compound & case & functional & remark & thermochemical reaction threshold ΔE(0 K) [eV] \\
\hline
the gas-phase dissociative electron attachment e⁻ + ZnH(NMe2) → Zn(NMe2)⁻ + H & - & B2GP-PLYP-D3(BJ)//ωB97X-D3(BJ) & not checked against measurements & 2.05 \\
gas-phase DI channel e⁻ + MoO$_{2}$Cl$_{2}$(AsH$_{3}$) → 2e⁻ + MoO$_{2}$Cl(AsH$_{3}$)⁺ + Cl & - & B2GP-PLYP-D3(BJ)//ωB97X-D3(BJ) & not checked against measurements & 10.88 \\
the gas-phase dissociative electron attachment e⁻ + nBu → 1-C4H8 + H⁻ & parent molecule: butyl radical & B2GP-PLYP-D3(BJ)//ωB97X-D3(BJ) & not checked against measurements & 0.87 \\
reaction AsI$_{3}$(g) + e⁻ → AsI$_{2}$(g) + I⁻(g) & - & B2GP-PLYP-D3(BJ)//ωB97X-D3(BJ) & not checked against measurements & -1.02 \\